Compound; Symmetry; System; Functional; Remark; Result
tetragonal Hf4NbC4; I4/m; vanadium incorporated on the Nb sublattice, 1 in 4; r2SCAN; -; "lattice parameter a 7.231 angstrom; cell parameter along the c axis 4.637 angstrom; mean dopant–neighbour distance over the 4 closest atoms 2.221 angstrom; ΔV_atom/V_atom -0.615 %"
monoclinic TiSn2TaS8; P2/m; -; r2SCAN+D3(BJ); -; "lattice parameter a 5.791 angstrom; unit-cell edge length b 3.518 angstrom; cell parameter along the c axis 12.70 angstrom; ρ_calc 4.639 g/cc; average nearest-neighbor distance 2.474 angstrom; β (conventional cell) 90.16 °"
HfZr2TaN4; P3m1; -; r2SCAN; -; "lattice parameter a 3.111 angstrom; cell parameter along the c axis 11.01 angstrom"
Sc4Rh7Ge6; Im-3m; Bi substituting for Ge, 8.33% Bi; r2SCAN; -; "lattice parameter a 8.177 angstrom; mean dopant–neighbour distance over the 5 closest atoms 2.693 angstrom; ΔV_atom/V_atom 2.014 %"
rhombohedral Zr3S2Se4; R3; -; r2SCAN+D3(BJ); -; "lattice parameter a 6.488 angstrom; cell parameter along the c axis 18.24 angstrom; ρ_calc 4.897 g/cc; average nearest-neighbor distance 2.617 angstrom; average distance from Se to its 3 nearest neighbors 2.691 angstrom"
monoclinic HfSn3S6Se2; C2/m; Br incorporated on the S sublattice (next to 3 Sn), 1 in 12; r2SCAN; -; "lattice parameter a 12.95 angstrom; unit-cell edge length b 7.594 angstrom; cell parameter along the c axis 7.406 angstrom; mean dopant–neighbour distance over the 3 closest atoms 2.899 angstrom; ΔV_atom/V_atom 1.969 %"
orthorhombic perovskite potassium niobate; -; Hf incorporated on the K sublattice, 16.7% Hf; r2SCAN; -; "lattice parameter a 3.999 angstrom; unit-cell edge length b 5.634 angstrom; cell parameter along the c axis 5.718 angstrom; mean dopant–neighbour distance over the 12 closest atoms 2.647 angstrom; ΔV_atom/V_atom -1.014 %"
triclinic Cu2CdGeSSe3; P1; Hg incorporated on the Cd sublattice, 1 in 5; r2SCAN; -; "lattice parameter a 5.706 angstrom; unit-cell edge length b 5.706 angstrom; cell parameter along the c axis 6.762 angstrom; mean dopant–neighbour distance over the 4 closest atoms 2.655 angstrom; ΔV_atom/V_atom 0.146 %"
orthorhombic ordered CdS0.25Se0.5Te0.25; Amm2; In incorporated on the Cd sublattice (next to 2 S and 2 Se), 6.25% In; r2SCAN; -; "lattice parameter a 4.387 angstrom; unit-cell edge length b 8.770 angstrom; cell parameter along the c axis 12.40 angstrom; mean dopant–neighbour distance over the 4 closest atoms 2.708 angstrom; ΔV_atom/V_atom 1.014 %"
Ti2GaN MAX phase; -; Al incorporated on the Ga sublattice, 1 in 8; r2SCAN; -; "lattice parameter a 2.992 angstrom; cell parameter along the c axis 13.33 angstrom; mean dopant–neighbour distance over the 12 closest atoms 2.891 angstrom; ΔV_atom/V_atom 0.174 %"
hexagonal WRh3; P63/mmc; Cr incorporated on the Rh sublattice, 1 in 18; r2SCAN; -; "lattice parameter a 5.447 angstrom; cell parameter along the c axis 4.341 angstrom; mean dopant–neighbour distance over the 12 closest atoms 2.673 angstrom; ΔV_atom/V_atom -0.572 %"
rhombohedral Mn5Al8; -; Mg incorporated on the Al sublattice (next to 9 Al and 3 Mn), 1 in 16; r2SCAN; -; "lattice parameter a 13.00 angstrom; cell parameter along the c axis 7.853 angstrom; mean dopant–neighbour distance over the 12 closest atoms 2.716 angstrom; ΔV_atom/V_atom 2.897 %"
Ni9Zn2Sb; P4/mmm; As substituting for Sb, 1 in 4; r2SCAN; -; "lattice parameter a 3.591 angstrom; cell parameter along the c axis 10.63 angstrom; mean dopant–neighbour distance over the 12 closest atoms 2.529 angstrom; ΔV_atom/V_atom -0.970 %"
tetragonal Fr2PtH4; I4/mmm; -; r2SCAN; -; "lattice parameter a 6.352 angstrom; cell parameter along the c axis 8.907 angstrom"
ZrTaSi; I4/mmm; -; r2SCAN; -; "lattice parameter a 3.844 angstrom; cell parameter along the c axis 14.73 angstrom; ρ_calc 9.159 g/cc; average nearest-neighbor distance 2.751 angstrom; min. internuclear distance 2.718 angstrom"
orthorhombic ordered TiBr0.5I2.5; Amm2; Cl incorporated on the I sublattice (site 3 of 3), 1 in 20; r2SCAN+D3(BJ); -; "lattice parameter a 6.576 angstrom; unit-cell edge length b 12.35 angstrom; cell parameter along the c axis 6.989 angstrom; mean dopant–neighbour distance over the 2 closest atoms 2.436 angstrom; ΔV_atom/V_atom -0.760 %"
cubic WFe4Al; F-43m; Ga incorporated on the Al sublattice, 1 in 4; r2SCAN; -; "lattice parameter a 6.718 angstrom; mean dopant–neighbour distance over the 16 closest atoms 2.819 angstrom; ΔV_atom/V_atom 0.134 %"
monoclinic Ga6PAs5; C2; -; HSE06; -; "lattice parameter a 12.62 angstrom; unit-cell edge length b 5.644 angstrom; cell parameter along the c axis 7.985 angstrom; ρ_calc 5.070 g/cc; average nearest-neighbor distance 2.423 angstrom; β (conventional cell) 108.4 °"
trigonal Cs2LiMnH6; P-3; -; r2SCAN; -; "lattice parameter a 6.211 angstrom; cell parameter along the c axis 4.894 angstrom"
monoclinic Zr3N2; C2/m; Ti incorporated on the Zr sublattice (site 1 of 2), 1 in 21; r2SCAN; -; "lattice parameter a 5.569 angstrom; unit-cell edge length b 9.850 angstrom; cell parameter along the c axis 3.261 angstrom; mean dopant–neighbour distance over the 4 closest atoms 2.216 angstrom; ΔV_atom/V_atom -1.062 %"
monoclinic In4Al2NP5; Pm; Ge incorporated on the Al sublattice (site 2 of 2), 1 in 4; r2SCAN; -; "lattice parameter a 6.877 angstrom; unit-cell edge length b 3.984 angstrom; cell parameter along the c axis 9.723 angstrom; mean dopant–neighbour distance over the 4 closest atoms 2.406 angstrom; ΔV_atom/V_atom 0.671 %"
monoclinic Au4Cu2Zn3; C2/m; -; r2SCAN; -; "lattice parameter a 11.97 angstrom; unit-cell edge length b 3.774 angstrom; cell parameter along the c axis 6.295 angstrom; ρ_calc 13.66 g/cc; average nearest-neighbor distance 2.653 angstrom; β (conventional cell) 108.1 °"
orthorhombic Ca6Zn5Ga; Cmmm; -; r2SCAN; -; "lattice parameter a 5.147 angstrom; unit-cell edge length b 15.47 angstrom; cell parameter along the c axis 7.342 angstrom"
hexagonal Ag2PdSn; P-6m2; Li incorporated on the Pd sublattice, 1 in 9; r2SCAN; -; "lattice parameter a 3.053 angstrom; cell parameter along the c axis 9.319 angstrom; mean dopant–neighbour distance over the 12 closest atoms 2.925 angstrom; ΔV_atom/V_atom 0.123 %"
tetragonal ordered CuIn0.5Ga0.5S2; I-42m; -; r2SCAN; -; "lattice parameter a 5.425 angstrom; cell parameter along the c axis 10.78 angstrom"
hexagonal La5CuBi3; P63/mcm; Ag incorporated on the Cu sublattice, 1 in 4; r2SCAN; -; "lattice parameter a 9.853 angstrom; cell parameter along the c axis 6.758 angstrom; mean dopant–neighbour distance over the 8 closest atoms 3.118 angstrom; ΔV_atom/V_atom 0.401 %"
wolframite-type MgWO4; P2/c; Co substituting for Mg, 1 in 8; HSE06; -; "lattice parameter a 4.687 angstrom; unit-cell edge length b 5.689 angstrom; cell parameter along the c axis 4.920 angstrom; mean dopant–neighbour distance over the 6 closest atoms 2.105 angstrom; ΔV_atom/V_atom 0.035 %"
tetragonal Rb2VCl4Br2; I4/mmm; -; r2SCAN; doubtful: the run may have ended in a false, metastable or unconverged electronic or spin state; "lattice parameter a 7.157 angstrom; cell parameter along the c axis 10.17 angstrom"
monoclinic GaAl2PSb2; Cm; -; HSE06; -; "lattice parameter a 13.88 angstrom; unit-cell edge length b 4.188 angstrom; cell parameter along the c axis 5.914 angstrom; ρ_calc 4.248 g/cc; average nearest-neighbor distance 2.474 angstrom; β (conventional cell) 115.2 °"
orthorhombic Sc2S3 (scandium(III) sulfide); Fddd; Te incorporated on the S sublattice (site 1 of 2), 1 in 24; r2SCAN; -; "lattice parameter a 7.416 angstrom; unit-cell edge length b 10.58 angstrom; cell parameter along the c axis 22.16 angstrom; mean dopant–neighbour distance over the 4 closest atoms 2.843 angstrom; ΔV_atom/V_atom 1.761 %"
LiAg3Ru2O6; C2/m; Nb substituting for Ru, 1 in 6; r2SCAN; -; "lattice parameter a 5.202 angstrom; unit-cell edge length b 8.939 angstrom; cell parameter along the c axis 6.625 angstrom; mean dopant–neighbour distance over the 6 closest atoms 2.012 angstrom; ΔV_atom/V_atom 0.590 %"
orthorhombic Ga5AlP2As4; Pmm2; Si incorporated on the Ga sublattice (site 4 of 5), 1 in 10; r2SCAN; -; "lattice parameter a 3.982 angstrom; unit-cell edge length b 3.953 angstrom; cell parameter along the c axis 16.62 angstrom; mean dopant–neighbour distance over the 4 closest atoms 2.340 angstrom; ΔV_atom/V_atom -0.533 %"